Simulation summary

| compound | space group | case | functional | remark | E_surf [J m⁻²] |
|---|---|---|---|---|---|
| Ti₂K₂O₅ | #12 | (010) surface plane, 3.8 Å thick film | HSE06 hybrid DFT | - | 0.46 |
| Y₃N₂ | #166 | (11-20) surface plane, 5.2 Å thick film | HSE06 hybrid DFT | doubtful: it includes the strain energy of another functional's geometry | 1.49 |